Task: estimate the HSE12 result for the (010) surface of monoclinic strontium yttrium gold selenide (SrYAuSe$_{3}$) in P2$_{1}$/m (slab thickness = 4.1 Å).
Answer: calculated direct band gap 2.528 eV

Task: estimate the DFT (PBEsol) result for V2W4CN5 in P3m1.
Answer: E$_{f}$ -0.63 eV/atom

Task: estimate the r2SCAN meta-GGA result for orthorhombic strontium copper oxide (Sr$_{3}$Cu$_{2}$O$_{5}$) in Immm.
Answer: mean density of states in a window of roughly ±0.2 eV centred on E$_{F}$ 0.222 states/eV per atom

Q: What does r2SCAN meta-GGA give for a neutral Ag monovacancy (site 1 of 2) in tetragonal Ag$_{2}$CdGeTe$_{4}$ in I$\bar{4}$ (32 atoms per supercell)?
A: The average displacement of first-nearest-neighbor atoms away from the defect site is -0.249 Å and the maximum host-atom displacement is 0.277 Å.

Task: estimate the r2SCAN meta-GGA result for a neutral S-on-Te antisite in a sheet of Ga2TeS (32-atom cell) (remark: doubtful).
Answer: E$_{vac}$ − E$_{VBM}$ 5.81 eV

Task: estimate the MACE-MPA-0 (machine-learned potential) result for orthorhombic ordered Sr$_{0.25}$Ca$_{0.75}$Mg$_{0.25}$Zn$_{0.75}$ in Fmmm.
Answer: E$_{f}$ -0.17 eV/atom

Task: estimate the r²SCAN+D3(BJ)-ATM result for the (100) surface of tetragonal ordered Cd$_{0.6}$Zn$_{0.4}$Te in I$\bar{4}$m2 (slab thickness = 4.5 Å) (remark: doubtful: it includes the strain energy of another functional's geometry).
Answer: surface formation energy 0.32 J m-2

Task: estimate the r2SCAN meta-GGA result for Pb incorporated on the Ag sublattice in tetragonal palladium silver silicide (Pd$_{5}$AgSi) in P4/mmm (1 out of 4).
Answer: substitutional energy -1.07 eV

Q: What does optPBE-vdW give for Ag incorporated on the Nb sublattice (site 3 of 3) in 4Ha-NbSe$_{2}$ (1 out of 12)?
A: The mean density of states in a window of roughly ±0.4 eV centred on E$_{F}$ is 0.754 states/eV per atom.

Q: What does DFT (PBEsol) give for the (100) surface of tetragonal HfNbAu intermetallic in P4/nmm (slab thickness = 5.1 Å)?
A: The WF is 3.82 eV.

Task: estimate the PET-OMat-S (machine-learned potential) result for a neutral Bi monovacancy in hexagonal K$_{2}$NaBi intermetallic in P6$_{3}$/mmc (32-site supercell, all Δμ = 0 relative to the elemental phases).
Answer: defect formation energy 2.19 eV

Q: What does r2SCAN meta-GGA give for the (010) surface of orthorhombic MgLa$_{2}$Co$_{2}$ intermetallic in Immm (slab thickness = 8.6 Å)?
A: The ⟨d$_{NN}$⟩ is 2.531 Å, the extent of the slab's atomic coordinates along the surface normal is 7.084 Å and the shortest interatomic contact is 2.157 Å.

Task: estimate the r2SCAN meta-GGA result for monoclinic ordered Hf$_{1.5}$Zr$_{0.5}$Ni$_{2}$GaBi in C2.
Answer: E$_{f}$ -0.57 eV/atom

Q: What does rVV10 give for orthorhombic Br$_{3}$Ca$_{4}$ClF$_{2}$H$_{2}$ in Fmm2?
A: The E$_{f}$ is -2.43 eV/atom.

Task: estimate the SevenNet-l3i5 (machine-learned potential) result for a neutral Cd interstitial in Cd4HfSnO8 in P2/m (28-atom cell, from the pure elements).
Answer: defect formation energy 2.87 eV

Q: What does HSE06 hybrid DFT give for a neutral Ga monovacancy in rhombohedral CaPd$_{4}$Ga$_{2}$Al intermetallic in R$\bar{3}$m (32-site supercell, all Δμ = 0 relative to the elemental phases) (remark: doubtful: it includes the strain energy of another functional's geometry)?
A: The defect formation energy is 2.10 eV.